First-principles data

Q: What does r2SCAN give for a (11-20)-oriented ordered In0.6Ga0.4P0.4Sb0.6 surface in R3m (4.3 Å film)?
A: The calculated band gap is 1.60 eV.

Task: estimate the HSE06@PBE result for a (001)-oriented tetragonal CsReO4 surface in I4_1/amd (7.3 Å film).
Answer: ionization potential 8.42 eV

Q: What does PBEsol give for the As_Si defect (next to 4 Ni) in vanadium nickel silicide (VNiSi) in P3m1 (1 in 12)?
A: The substitution energy is 0.63 eV.

Task: estimate the HSE06 result for yttrium scandium sulfide (YSc5S6) in C2/m.
Answer: calculated band gap 0.00 eV

Q: What does HSE06 give for VGeO4 in I41md?
A: The volume is 9.5 Å³ per atom.

Q: What does r2SCAN give for a neutral O vacancy (site 1 of 4) in TiRu3O8 in P2/m (48-atom cell)?
A: The density of states within about 0.4 eV of the Fermi level is 0.565 states/eV per atom.

Q: What does HSEsol give for cobalt nitride (Co3N) in P6_322?
A: The largest spin moment on one atom is 1.760 μB.

Q: What does r2SCAN give for the V_O^0 defect in chromium tin oxide (CrSnO2) in R-3m (28-atom cell, from the pure elements)?
A: The formation energy is 4.72 eV.

Task: estimate the SevenNet-0 (machine-learned potential) result for P substituting for S (site 1 of 4) in HfZrNb2S8 in C2/m (1 in 16) (remark: doubtful: it includes the strain energy of another functional's geometry).
Answer: substitution energy 0.75 eV

Q: What does r²SCAN+SOC give for the Sn_Sb defect in BaMg2SbBi in P3m1 (1 in 9) (remark: doubtful)?
A: The substitution energy is 1.51 eV.

Q: What does MACE-MPA-0 (machine-learned potential) give for vanadium molybdenum chromium nitride (VMo2CrN4) in P3m1?
A: The shear modulus (Hill average) is 162.6 GPa, the Young's modulus (Hill average) is 423.8 GPa, the elastic constant C11 is 559.0 GPa, the elastic constant C12 is 238.4 GPa, the elastic constant C13 is 241.1 GPa and the elastic constant C33 is 676.4 GPa.

Task: estimate the r²SCAN+D3(BJ) result for a 2D sheet of HfPt2Se3Te3 in Cm (2 layers).
Answer: cleavage energy 0.41 J/m²